Simulation summary

Crystal & Space group & Functional & Calculated electronic band gap [eV] \\
\hline
HfLi$_3$S$_8$Y$_3$ & R-3m & HSE06 & 2.61 \\